When CaAu2Ge2 (I4/mmm) (r2SCAN structure) is calculated with PBEsol, the product of bulk resistivity and electron mean free path for current along a, with constant mean free path is 17.6 ×10⁻¹⁶ Ω m², the (ρ₀λ)_c, constant mean free path is 10.1 ×10⁻¹⁶ Ω m² and the resistivity × mean free path (constant MFP, based on direction-averaged conductivity) is 14.1 ×10⁻¹⁶ Ω m².
When the gas-phase dissociation Rh(Me-amd)(cod)⁺ → Rh(cod)⁺ + Me-amd (Me-amd: N,N'-dimethylacetamidinato, cod: 1,5-cyclooctadiene) is calculated with ωB97M-V//ωB97X-D3(BJ) (remark: not checked against measurements), the ΔE_diss(0 K) is 3.35 eV.
When the splitting of a free NHBr2 molecule into neutral NHBr and Br fragments is calculated with CCSD(T)//ωB97X-D3(BJ) (remark: not checked against measurements), the bond dissociation energy at 0 K is 1.62 eV.
When the asymmetric 48.9° grain boundary (1 -4 0)/(-10 -2 7) (Σ51) in bcc W is calculated with r2SCAN, the largest Voronoi-vertex distance to the nearest nucleus is 2.22 Å.
When splitting of chemisorbed CH3N into adsorbed CH3 and a nitrogen adatom on Al-terminated Al3Ti(110) is calculated with r²SCAN+rVV10//rev-vdW-DF2 (remark: the same calculation in rev-vdW-DF2 missed its lab check), the activation barrier relative to the adsorbed reactant is 1.95 eV.
When the loss of one Cl atom from adsorbed MoCl4 to the Mo(110) surface, leaving MoCl3* and Cl*, at a NH precoverage of 7.1 per nm² (1.12 nm² cell) is calculated with harmonic transition-state theory on RPBE//rev-vdW-DF2 (remark: the layer rearranges into a higher form than its reference, and a lower one may exist; it may split as it lands; the layer has a lower arrangement that the search missed; the barrier may be far too high, as the path may not begin at the reactant's lowest pose; the search may have missed a lower arrangement of the layer; may be too fast, as any rise to the separated fragments isn't counted), the log10(k_1/s⁻¹), forward step, T = 200 °C is 6.3, the log10(k_1/s⁻¹), forward step, T = 300 °C is 7.4 and the log10(k_1/s⁻¹), forward step, T = 400 °C is 8.2.
We ran r²SCAN ΔSCF on r²SCAN+rVV10 geometries on a surface Si atom (bonded to Si, and to 2 F and N of the adsorbate; 0.1 Å above the adsorbate-free surface's top heavy atom) beside reacted NF3 (split into N (on Si) and 3 × F (on Si)) on bare Si(100) p(2×2) surface with tilted dimers (coverage 0.85 per nm²) (remark: other products may be lower) and found that its Si 2p3/2 core-electron binding energy (CEBE) from the adsorbate-free substrate's vacuum level on a scale anchored to one measured line is 107.02 eV, its Si 2p3/2 core-level shift with respect to the substrate line is 2.77 eV, its Si 2p3/2 CLS in the initial-state approximation, relative to the substrate peak is 1.47 eV and its Si 2p3/2 core-level shift from the substrate line (final-state part only) is 1.30 eV.
When regular gallium-oxygen bond near the interface of amorphous HfO2 on amorphous InGa3Zn2O8 (2.2 Å into the amorphous InGa3Zn2O8 from interface 1, total charge 0, reaction: Ga-O + H2 → Ga-H + H-O) is calculated with HSE06 (remark: one path at one site in one model; the bonds that change differ from those named; not checked against measurements), the relative energy of the initial state (zero: separated neutral site and H2 gas molecule) is 0.43 eV, the relative energy of the transition state (zero: separated neutral site and H2 gas molecule) is 1.75 eV and the FS energy referenced to the separated reactants, neutral site and gas-phase H2 is 0.25 eV.
When a layer of Al adatoms on the Al-terminated (10-11) surface of Ni2Al3 (1.21 nm² cell) is calculated with RPBE//rev-vdW-DF2 (remark: not checked against measurements; the program warned about an electronic state), the average formation energy per adsorbed species at 6.6 per square nanometre, referred to solid aluminum is -0.08 eV, the average formation energy per adsorbed species at 8.3 per square nanometre, referred to solid aluminum is -0.05 eV, the average formation energy per adsorbed species at 10.8 per square nanometre, referred to solid aluminum is -0.06 eV and the average formation energy per adsorbed species at 12.4 per square nanometre, referred to solid aluminum is -0.06 eV.
We ran rev-vdW-DF2 on the reaction Ru(dmbd)(CO)3(g) + 6 Al(CH3)3(g) → RuAl6(s) + dmbd(g) + 3 CO(g) + 18 CH3(g) (dmbd: 2,3-dimethylbutadiene) (remark: this method missed its lab check, putting depositions too far uphill) and found that its ΔE_elec of reaction is 32.86 eV, its Gibbs reaction energy at 200 °C, all gases at 1 bar each is 21.63 eV, its Gibbs reaction energy at 300 °C, all gases at 1 bar each is 19.64 eV and its Gibbs reaction energy at 400 °C, all gases at 1 bar each is 17.68 eV.
We ran LDA on r²SCAN+rVV10 geometries on w-MgTe with a 180° domain wall on (31-40) (an IDB* with a kink every 3½ cells, whose step moves those kinks, at +3% biaxial strain across the polar axis) (remark: not checked against measurements) and found that its DW energy is 58.9 mJ/m² and its E_a for one-step motion of the whole domain wall, per unit area is 29.6 mJ/m².
When an O atom (bonded to 1 In, 2 Ga and 1 Zn at 1.85 to 2.43 Å) in amorphous 1:3:2 indium-gallium-zinc oxide (defect-free, quenched sample 2) is calculated with r2SCAN (remark: such values missed their lab check; a learned potential made the glass), the ¹⁷O C_Q is 3.10 MHz and the EFG asymmetry parameter η is 0.78.
When an isolated O⁰–Ga⁰ atom pair (lowest electronic state found, head-on collision, by centre-of-mass energy) is calculated with scalar-relativistic ωB97M-V (remark: not checked against measurements), the minimum internuclear distance at a collision energy of 1 eV is 1.306 Å, the minimum internuclear distance at a collision energy of 3 eV is 1.261 Å, the minimum internuclear distance at a collision energy of 10 eV is 1.158 Å, the minimum internuclear distance at a collision energy of 30 eV is 1.007 Å, the minimum internuclear distance at a collision energy of 100 eV is 0.789 Å and the minimum internuclear distance at a collision energy of 300 eV is 0.579 Å.
We ran ωB97M-V with measured sublimation enthalpies and rev-vdW-DF2's formation energy of the solid on the reaction 3/2 [NiCl2]2(g) + SiCl4(g) + 5 H2(g) → Ni3Si(s) + 10 HCl(g) (remark: this method missed its lab check) and found that its ΔH_rxn(298 K) is -0.49 eV.
When ZrIrSn intermetallic (#190) (r2SCAN structure) is calculated with HSE06, the average carrier speed at the Fermi level is 2.80 ×10⁵ m/s.
When the etch step (*O)3Si(OCH3) + H2O(g) → (*O)2Si(OCH3)(OH) + *OH (H2O breaking the Si-O back bond) on SiO2(101) surface in the α-cristobalite phase with a silanol number of 4.9 OH/nm² (single silanols) (1.63 nm² cell) is calculated with r²SCAN+rVV10, the d(Si–O) of the new bond in the product is 1.61 Å and the d(O–H) of the new bond in the product is 0.97 Å.